First-principles data

| compound | symmetry | system | method | result |
|---|---|---|---|---|
| FeTiO3 | R3c | neutral vacant Fe site (Va_Fe), 40-atom supercell, elemental reference states | PBE | defect formation enthalpy ΔHf -0.30 eV |
| Cu5Mg3 | C222 | neutral vacant Mg site (Va_Mg) (next to 10 Cu and 2 Mg), periodic cell with 32 atoms | PBEsol | average DOS within approximately ±0.4 eV of the Fermi level 0.311 states/eV per atom |
| Al4PtIr2 | C2/m | - | PBE | formation enthalpy -0.58 eV per atom |
| YAlO3 | R32 | neutral Y vacancy, 40-atom cell | optB88-vdW | total magnetic moment per cell 2.999 μB; maximum spin magnetic moment on a single atom 0.355 μB |